{"formula": "ZnO:Mn (P63mc, [Mn] = 2.6×10²¹ cm⁻³, 6.25% of Zn sites)", "case": "without spin-orbit coupling, periodic arrangement of neutral dopant atoms, undoped bulk r2SCAN cell dimensions", "xc": "r²SCAN", "remark": "not checked against measurements; the valence band edge is ill-defined", "calculated Ē_IB,maj − E_VBM of the lowest in-gap impurity band [eV]": 0.12, "calculated bottom of the lowest-lying majority-spin impurity band within the bandgap, relative to the VBM [eV]": 0.04, "calculated top of the lowest impurity band in the majority-spin channel in the band gap, measured from the valence band maximum [eV]": 0.18, "occupation of the lowest in-gap majority-spin impurity band [%]": 100, "Mn contribution to the lowest impurity band within the band gap, majority-spin channel [%]": 68, "fraction on the neighbours of Mn of the lowest majority-spin impurity band in the gap [%]": 18}
{"formula": "MgZnO2 (Pmc21) with Sb on 12.5% of the Zn sites (2.6×10²¹ cm⁻³)", "case": "ordered alloy, periodic array of neutral dopants, at the undoped r2SCAN lattice, site symmetry m, no spin-orbit coupling", "xc": "r²SCAN", "remark": "not checked against measurements; the host is distorted throughout the cell; another form is close in energy, and other methods may prefer it", "calculated Ē_IB,maj − E_VBM of the lowest in-gap impurity band [eV]": 0.96, "calculated bottom of the lowest-lying majority-spin impurity band within the bandgap, relative to the VBM [eV]": 0.63, "calculated top of the lowest impurity band in the majority-spin channel in the band gap, measured from the valence band maximum [eV]": 1.06, "occupation of the lowest in-gap majority-spin impurity band [%]": 100, "Sb contribution to the lowest impurity band within the band gap, majority-spin channel [%]": 23, "fraction on the neighbours of Sb of the lowest majority-spin impurity band in the gap [%]": 60}